First-principles data

MnNi2Al (Fm-3m)
functional: LDA
D(E) averaged from about 0.2 eV below to about 0.2 eV above EF: 0.691 states/eV per atom
avg. Fermi velocity vF: 4.211 10⁵ m/s
spin polarization near EF: -32.11 %
max. atomic spin moment ms: 3.146 μB

TiHf2N2 (No. 160), on the lattice of Hf2ZrN2
functional: r²SCAN
D(E) averaged from about 0.2 eV below to about 0.2 eV above EF: 0.617 states/eV per atom
Drude plasma energy ħω_p averaged over directions: 2.534 eV
basal-plane Drude plasma energy ħω_p: 2.491 eV
Drude plasma frequency for light polarized along c: 2.617 eV
ρ × λ (directional average): 23.15 10⁻¹⁶ Ω m²
ρλ figure of merit for basal-plane transport: 24.26 10⁻¹⁶ Ω m²

ordered MoGe0.5Si1.5 (No. 38)
functional: rev-vdW-DF2
D(E) averaged from about 0.2 eV below to about 0.2 eV above EF: 0.103 states/eV per atom

CoTi3 (No. 71)
functional: WC
D(E) averaged from about 0.2 eV below to about 0.2 eV above EF: 1.194 states/eV per atom
avg. Fermi velocity vF: 2.427 10⁵ m/s

Pt (No. 139)
functional: SCAN
D(E) averaged from about 0.2 eV below to about 0.2 eV above EF: 0.938 states/eV per atom
avg. Fermi velocity vF: 7.773 10⁵ m/s

InTi4C2As (No. 187)
functional: HSE06
D(E) averaged from about 0.2 eV below to about 0.2 eV above EF: 0.386 states/eV per atom

RuMoTi2 (No. 123)
functional: HSE06
D(E) averaged from about 0.2 eV below to about 0.2 eV above EF: 0.661 states/eV per atom
avg. Fermi velocity vF: 5.575 10⁵ m/s
polycrystalline shear modulus in the Voigt-Reuss-Hill approximation: 85.07 GPa
E_Hill: 225.4 GPa
C11: 347.0 GPa
C12: 176.9 GPa

Cu3Au2 (No. 139), at 3 GPa
functional: r²SCAN
D(E) averaged from about 0.2 eV below to about 0.2 eV above EF: 0.275 states/eV per atom

Sn3Cu2 (No. 164)
functional: LDA
D(E) averaged from about 0.2 eV below to about 0.2 eV above EF: 0.404 states/eV per atom

In4NP2As (No. 160), at 8 GPa
functional: HSE06
D(E) averaged from about 0.2 eV below to about 0.2 eV above EF: 0.042 states/eV per atom

GaHfSe (No. 129)
functional: SCAN
D(E) averaged from about 0.2 eV below to about 0.2 eV above EF: 0.435 states/eV per atom

CuTaGe (No. 129)
functional: optB88-vdW
D(E) averaged from about 0.2 eV below to about 0.2 eV above EF: 0.208 states/eV per atom

CuAuSb (No. 216), on the lattice of AuSnSb
functional: LDA
D(E) averaged from about 0.2 eV below to about 0.2 eV above EF: 0.424 states/eV per atom
avg. Fermi velocity vF: 7.853 10⁵ m/s

PtMn2Ge (No. 123), -1.2% uniaxial strain along [100]
functional: PBEsol
D(E) averaged from about 0.2 eV below to about 0.2 eV above EF: 0.730 states/eV per atom
avg. Fermi velocity vF: 2.721 10⁵ m/s
spin polarization near EF: -6.47 %
max. atomic spin moment ms: 2.532 μB
E_strain: 0.794 meV atom⁻¹
uniaxial stress (tension positive): -1.705 GPa

PdMoNb (No. 129)
functional: r²SCAN
D(E) averaged from about 0.2 eV below to about 0.2 eV above EF: 0.629 states/eV per atom

CuAg2SiTe4 (No. 121), +3% uniaxial strain along [001], other dimensions held
functional: HSE06
D(E) averaged from about 0.2 eV below to about 0.2 eV above EF: 0.419 states/eV per atom
E_strain: 5.195 meV atom⁻¹
uniaxial stress (tension positive): 1.900 GPa